First-principles data

alpha-Al2O3 in R-3c, C–Ge defect pair (C_Al–Ge_Al), charge 0, C3 symmetry by r²SCAN => average distance between the defect C atom and 3 neighboring O atoms 1.505 angstrom, total magnetic moment (spin contribution) 0 Bohr magnetons
MgO in Fm-3m, C on O's site, charge +4, C3v symmetry by PBEsol at r²SCAN's lattice => average distance between the defect C atom and 3 neighboring O atoms 1.460 angstrom